{"compound": "monoclinic AsCa4Cd2P3Zn2", "space_group": "Pm", "method": "r2SCAN0", "calculated bandgap [eV]": 2.1}
{"compound": "RbLi2YCl6", "space_group": "R-3", "method": "HISS", "calculated bandgap [eV]": 7.5}
{"compound": "cubic palladium silver boride Pd6Ag2B (111)", "space_group": "Fm-3m", "system": "9.3 Å thick film", "method": "r2SCAN+SOC", "calculated bandgap [eV]": 0.0}
{"compound": "Ba3Mg4La", "space_group": "P4/mmm", "system": "(110) surface, 5.9 Å film", "method": "HSEsol", "calculated bandgap [eV]": 0.0}
{"compound": "MgLa2Co2", "space_group": "P4/mbm", "method": "HSEsol+SOC", "calculated bandgap [eV]": 0.0}
{"compound": "orthorhombic SbScTe (001)", "space_group": "Pnma", "system": "14.5 Å thick film", "method": "HSE06", "calculated bandgap [eV]": 0.6}
{"compound": "IrAsTe", "space_group": "P21/c", "system": "(001) surface, 15.5 Å film", "method": "HSE06", "calculated bandgap [eV]": 0.8}
{"compound": "hexagonal intermetallic Sr6PtBi2 (10-10)", "space_group": "P-62m", "system": "22.9 Å thick film", "method": "optPBE-vdW", "calculated bandgap [eV]": 0.0}
{"compound": "monoclinic BaBr2H4O2 (001)", "space_group": "C2/c", "system": "11.4 Å thick film", "method": "HSE06", "calculated bandgap [eV]": 5.6}
{"compound": "BaRuIrGe2", "space_group": "I-4m2", "method": "HISS", "calculated bandgap [eV]": 0.0}
{"compound": "orthorhombic scandium chromium oxide ScCrO3 (001)", "space_group": "Pnma", "system": "7.5 Å thick film", "method": "HISS", "remark": "not the ground state", "calculated bandgap [eV]": 4.4}
{"compound": "rhombohedral cesium rubidium scandium sulfide CsRb3Sc4S8", "space_group": "R3m", "method": "HISS", "calculated bandgap [eV]": 3.4}
{"compound": "Y2RhZn6", "space_group": "P-3m1", "system": "(11-20) surface, 5.6 Å film", "method": "LDA", "calculated bandgap [eV]": 0.0}
{"compound": "hexagonal intermetallic CrRu3 (11-20)", "space_group": "P-6m2", "system": "6.7 Å thick film", "method": "PBEsol", "calculated bandgap [eV]": 0.0}
{"compound": "L12 Pd3Yb", "method": "LDA (VWN)", "calculated bandgap [eV]": 0.0}
{"compound": "zircon-type BiO4V (100)", "system": "3.7 Å thick film", "method": "rev-vdW-DF2", "calculated bandgap [eV]": 3.3}
{"compound": "rhombohedral intermetallic Zr6RuIn", "space_group": "R-3", "method": "r2SCAN", "calculated bandgap [eV]": 0.0}
{"compound": "monoclinic intermetallic Fe2Co5Ni5", "space_group": "C2/m", "method": "r2SCAN", "calculated bandgap [eV]": 0.0}
{"compound": "RbTlIn2I2Cl2", "space_group": "P2/m", "method": "PBEsol0+SOC", "calculated bandgap [eV]": 2.9}
{"compound": "RaSr2Cd6As6", "space_group": "P-31m", "method": "LAK", "calculated bandgap [eV]": 1.0}
{"compound": "tetragonal scandium hafnium phosphide ScHfP2 (110)", "space_group": "I41/amd", "system": "5.5 Å thick film", "method": "r2SCAN", "calculated bandgap [eV]": 0.0}
{"compound": "hexagonal magnesium platinum palladium germanide Mg4PtPdGe2", "space_group": "P-6m2", "method": "optB88-vdW", "calculated bandgap [eV]": 0.0}
{"compound": "orthorhombic CNPZn", "space_group": "Fdd2", "method": "r2SCAN", "calculated bandgap [eV]": 2.0}
{"compound": "monoclinic O10SnTi2Zn2Zr", "space_group": "Cm", "method": "GW (G0W0@r2SCAN)", "calculated bandgap [eV]": 4.9}
{"compound": "rhombohedral intermetallic Y4Ru2Ag", "space_group": "R-3m", "method": "HSE06", "calculated bandgap [eV]": 0.0}
{"compound": "monoclinic calcium copper silicide Ca2Cu2Si (010)", "space_group": "C2/c", "system": "11.0 Å thick film", "method": "HSE06", "calculated bandgap [eV]": 0.0}
{"compound": "cubic intermetallic PuBi", "space_group": "Fm-3m", "method": "HISS", "remark": "not the ground state", "calculated bandgap [eV]": 0.0}
{"compound": "trigonal yttrium copper phosphide YCu3P2 (11-20)", "space_group": "P-3m1", "system": "7.9 Å thick film", "method": "optPBE-vdW", "calculated bandgap [eV]": 0.0}
{"compound": "tetragonal C2HfNTi2 (110)", "space_group": "I4mm", "system": "8.8 Å thick film", "method": "MS-PBEl", "calculated bandgap [eV]": 0.0}
{"compound": "hexagonal calcium tungsten nitride Ca3WN3 (0001)", "space_group": "P63/m", "system": "5.0 Å thick film", "method": "HSE06", "calculated bandgap [eV]": 0.0}
{"compound": "SrPdAl3", "space_group": "I4mm", "system": "(100) surface, 13.0 Å film", "method": "r2SCAN+rVV10", "calculated bandgap [eV]": 0.0}
{"compound": "orthorhombic magnesium nickel arsenide MgNi2As (010)", "space_group": "Cmcm", "system": "9.6 Å thick film", "method": "PBEsol", "calculated bandgap [eV]": 0.0}